Simulation summary

Calculations on AgCu₂TaSe₄ [P4̄2m, no. 111] with HSE06 yield an optical dielectric constant of 5.71, a refractive index of 2.39, a linear birefringence of 0.093, a sub-bandgap reflectance of 0.168 and an optical polarizability of 28.2 Å³ per formula unit.
With r2SCAN, we obtain for LaPtAlO₆ [P312, no. 149] a mean phonon frequency of 364 cm⁻¹, a Debye temperature from the mean phonon frequency of 697 K, a largest phonon band gap of 52 cm⁻¹, a zero-point energy correction of 67.6 meV atom⁻¹ and a constant-volume specific heat (Cv, 298 K) of 0.371 J/g·K.
Calculations on TlBa₂SbO₆ [Fm3̄m, no. 225] with HSE06 yield an optical dielectric constant of 4.61, a refractive index of 2.15, a linear birefringence of 0.000, a sub-bandgap reflectance of 0.133 and an optical polarizability of 19.5 Å³ per formula unit.
With r2SCAN and r2SCAN+rVV10, we obtain for Ca2GeS4 [Pnma] an optical dielectric constant of 4.33, an ionic contribution to the dielectric constant of 3.57, a refractive index of 2.08, a linear birefringence of 0.100, a sub-bandgap reflectance of 0.123 and an optical polarizability of 22.0 Å³ per formula unit.